DFT results

formula; symmetry; case; theory; remark; surface energy [J/m2]
Sc₂Zr₃Si₃; P6₃/mcm; (112̄2) slab; DFT-r2SCAN; -; 1.7
La4Si3; I-43d; (211) surface; r2SCAN+rVV10; -; 1.1
CaHf₄O₉; P1̄; (120) slab; DFT-r2SCAN; -; 1.0
VTe₃; Cmcm; (010) slab; r2SCAN+rVV10; -; 0.2
Sc₄O₃N₂; Cmcm; (001) slab; DFT-r2SCAN; may be polar; 1.5
NiAg₄Sn₄; P6̄m2; (101̄0) slab, without spin polarization; DFT-r2SCAN; -; 0.8
ScAlN₂; P3m1; (011̄1) slab; DFT-r2SCAN; may be polar; 2.4
Li₃Ga₅N₆; Cm; (001) slab; DFT-r2SCAN; may be polar; 0.9